Calculated properties

* tetragonal (P42/nmc) ZrO$_2$:Sc with Sc at a cation-site fraction of 12.5% and compensating V_O at an O-site fraction of 3.12%, in-plane lattice fixed to the polar phase's (001) plane at 0% biaxial strain, most stable orientation of this phase, one Zr$_{28}$Sc$_4$O$_{62}$ special quasirandom structure: r2SCAN+rVV10 mean BEC of Sc 3.95 e, mean BEC of Zr 5.36 e, mean BEC of O -2.68 e